Computed values

According to DFT-r2SCAN, the (110) facet of Zr3Sc2C4 in C2/m (12.5-Å-thick slab) has a density of states within about 0.2 eV of the Fermi level of 0.390 states/eV per atom.
According to DFT-r2SCAN, the (100) facet of ordered PdSe0.5S1.5 in P21 (11.5-Å-thick slab) has a mean distance to the nearest neighbour of 2.209 Å, a distance between the film's outermost nuclei of 10.36 Å and a shortest distance between two atoms of 2.066 Å.
At the DFT-PBEsol level, the (001) facet of Al8Cu2Co in C2/m (5.0-Å-thick slab) shows a work function of 4.15 eV.
At the r²SCAN+SOC level, Cd substituting for Ga in Ti4GaN2 in Cmcm (1 in 6) shows a density of states within about 0.4 eV of the Fermi level of 0.446 states/eV per atom.
According to DFT-r2SCAN, the (111) surface of YbPt3 in Pm-3m (7.0 Å film) has a work function of 4.29 eV.
According to DFT-PBEsol, ZnCP2 in I-42d has an electron effective mass of 0.57 electron masses.
At the DFT-r2SCAN level, arsenic on the phosphorus site (6-fold site) in ordered InP0.5Sb0.5 in P-1 (1 in every 9 substituted) shows a density of states within about 0.4 eV of the Fermi level of 0.285 states/eV per atom.
According to HSEsol, the (110) facet of AuNaC2 in P4/mmm (7.9-Å-thick slab) has a theoretical smallest direct gap of 2.440 eV.
According to HISS, a neutral platinum-site vacancy (site 1 of 5) in Pt14MoV in P4/mmm (supercell of 32 atoms) has a density of states within about 0.4 eV of the Fermi level of 0.497 states/eV per atom, a spin polarisation near the Fermi level of -32.74 % and a largest spin moment on one atom of 2.033 μB.
According to DFT-PBEsol, a neutral boron-site vacancy (site 1 of 3) in AlB3P4 in R3m (supercell of 32 atoms) has a density of states within about 0.4 eV of the Fermi level of 0.200 states/eV per atom.
At the DFT-HSE06 level, arsenic on the phosphorus site in yavapaiite-type HfBaP2O8 (1 in every 6 substituted) shows a substitution energy of 4.12 eV.
According to DFT-r2SCAN, W substituting for Zr in ZrIr2Pd in P4/mmm (1 in 8) has a lattice constant a of 3.989 Å, a lattice constant c of 3.892 Å, a mean distance from the doped site to its 12 nearest neighbours of 2.739 Å and a change in volume per atom of -0.808 %.